Simulation summary

r2SCAN meta-GGA run on Sr₃Sc₄O₉ [R3] finished: Kurtz–Perry effective second-harmonic generation coefficient dKP = 0.70 pm/V, maximum SHG coefficient d for parallel pump and harmonic polarizations = 0.98 pm/V, nonlinear optical Miller delta δM = 0.026 pm/V
r2SCAN meta-GGA run on SrAg₂SiS₄ [I222] finished: highest polar LO phonon frequency = 537 cm^-1
r2SCAN meta-GGA run on SrVO₃Cl [Pnma], at 600 K finished: phonon frequency below which 50% of the heat is carried for a grain size of 100 nm = 157 cm^-1, phonon frequency below which 90% of the heat is carried for a grain size of 100 nm = 561 cm^-1
r2SCAN meta-GGA run on Ag₂BeSiSe₄ [I4̄] finished: electronic contribution to the dielectric constant = 6.87, lattice contribution to the permittivity ε_latt = 2.49, optical index n = 2.62, linear birefringence = 0.088, sub-bandgap reflectance = 0.201, electronic dipole polarizability = 28.2 Å³ per formula unit
r2SCAN meta-GGA run on Cs₂S₂O₆ [P6₃mc] finished: peak center of the strongest Raman line = 267 cm^-1, percentage share of the strongest Raman line in the spectrum's area = 33, scattering efficiency of the strongest Raman-active phonon = 88 ×10⁻⁹ per cm per sr, Raman efficiency summed over all modes = 260 ×10⁻⁹ per cm per sr, orientationally averaged clamped-ion permittivity = 2.33
r2SCAN + SOC run on Ta₃Ga₂ [P4/mbm] (remark: The undoped crystal's own electrons and holes change the coefficient by 10 μV/K or more up to 10²¹ per cm³ at 300 K, up to 10²¹ at 600 K and up to 10²¹ at 900 K, and the second set's often at heavier doping and lower temperature too. Those values hang on the overlap, and on giving electrons and holes the same relaxation time. HSE06 gives these bands no gap) finished: electrical conductivity per relaxation time σ/τ of the undoped material at room temperature = 280 ×10¹⁸ per Ω m s, electrical conductivity per relaxation time σ/τ of the undoped material at 600 K = 270 ×10¹⁸ per Ω m s, electrical conductivity per relaxation time σ/τ of the undoped material at 900 K = 270 ×10¹⁸ per Ω m s
r2SCAN meta-GGA run on AgZn₂AlSe₄ [I4̄2m], at 300 K finished: phonon thermal conductivity along the a axis = 3.3 W m-1 K-1, phonon thermal conductivity along b = 3.3 W m-1 K-1, κL,c = 2.8 W m-1 K-1
r2SCAN and HSE06 run on alpha-Li₂MnSnS₄ finished: highest polar LO phonon frequency = 421 cm^-1